When Hf3Rh4Zn (P4/mmm) is calculated with DFT (r2SCAN), the mean interband ε2 from 800 to 2500 nm is 26.
We ran DFT (r2SCAN) on Mn2CoSi (I4/mmm) and found that its mean interband ε2 from 800 to 2500 nm is 21.
We ran DFT (r2SCAN) on Sr2Au5Al (I4mm) and found that its mean interband ε2 from 800 to 2500 nm is 28.
When HfNbRu2 (P4/mmm) is calculated with DFT (r2SCAN), the mean interband ε2 from 800 to 2500 nm is 30.
When Y3Zn4Si4 (Immm) is calculated with DFT (r2SCAN), the mean interband ε2 from 800 to 2500 nm is 20.
We ran r²SCAN+rVV10 on BaZrZnAs3 (P21/m) and found that its mean interband ε2 from 800 to 2500 nm is 16.
When MgRh3Ge7 (R-3c) is calculated with DFT (r2SCAN), the mean interband ε2 from 800 to 2500 nm is 32.
We ran DFT (r2SCAN) on ScTiNi4Ga2 (P-6m2) and found that its mean interband ε2 from 800 to 2500 nm is 26.
When Hf4GaP (I422) is calculated with DFT (r2SCAN), the mean interband ε2 from 800 to 2500 nm is 26.
We ran DFT (r2SCAN) on Cu2Au8Sn (Cmmm) and found that its mean interband ε2 from 800 to 2500 nm is 50.
We ran DFT (r2SCAN) on Ba2Rh2In3 (C2/m) and found that its mean interband ε2 from 800 to 2500 nm is 34.
We ran DFT (r2SCAN) on MgPd4Te (Amm2) and found that its mean interband ε2 from 800 to 2500 nm is 27.
We ran DFT (r2SCAN) on MgZrZnIn (Pmmm) and found that its mean interband ε2 from 800 to 2500 nm is 21.
When LaCu2As2 (P4/nmm) is calculated with DFT (r2SCAN), the mean interband ε2 from 800 to 2500 nm is 15.
We ran DFT (r2SCAN) on Ce2Ru2Pb (Cmmm) and found that its mean interband ε2 from 800 to 2500 nm is 36.
We ran DFT (r2SCAN) on Nb4Ga2N (Pbam) and found that its mean interband ε2 from 800 to 2500 nm is 32.
When Ca2AuSn (Amm2) is calculated with DFT (r2SCAN), the mean interband ε2 from 800 to 2500 nm is 16.
We ran DFT (r2SCAN) on Ga2Hf5N3 (R-3m) and found that its mean interband ε2 from 800 to 2500 nm is 35.
We ran DFT (r2SCAN) on Rh6IrZn (C2/m) and found that its mean interband ε2 from 800 to 2500 nm is 126.
We ran DFT (r2SCAN) on YScZn17 (R3m) and found that its mean interband ε2 from 800 to 2500 nm is 49.
When Ti5Pd5Pt2 (C2/m) is calculated with DFT (r2SCAN), the mean interband ε2 from 800 to 2500 nm is 43.
When ZrNbSi (P4/nmm) is calculated with DFT (r2SCAN), the mean interband ε2 from 800 to 2500 nm is 34.
When Pt2AgZn3 (P4/mmm) is calculated with DFT (r2SCAN), the mean interband ε2 from 800 to 2500 nm is 26.
When Hf3Te2 (I4/mmm) is calculated with r²SCAN+rVV10, the mean interband ε2 from 800 to 2500 nm is 10.